First-principles data

- C dangling bond (backed by three Si) with added SH near the interface of Al2O3 on 4H-SiC(0001), 1.1 Å into the 4H-SiC from interface 2, the C face, (000-1), of 4H-SiC against Al2O3: DFT (r2SCAN) (remark: one site in one model; the passivant also bonds to other atoms; its depth differs with its charge; this method missed its lab check) S-H bond length (charge state 0) 1.343 Å, harmonic S-H stretch wavenumber (charge state 0) 2558 cm-1, anharmonic S-H stretch wavenumber (charge state 0) 2413 cm-1, harmonic S-D stretch wavenumber (charge state 0) 1836 cm-1, anharmonic S-D stretch wavenumber (charge state 0) 1762 cm-1